DFT results

Compound & Symmetry & System & Theory & Formation energy ΔEf of the ionised Zn dopant at the VB maximum [eV] \\
\hline
monoclinic BiSb₇Te₁₂ & C2/m & Zn_Sb defect & derived from HSE06, and from a hydrogen-like model (on r2SCAN+rVV10's band mass), and from the study of a defect (r2SCAN+rVV10, against HSE06's band edges) & 0.49 \\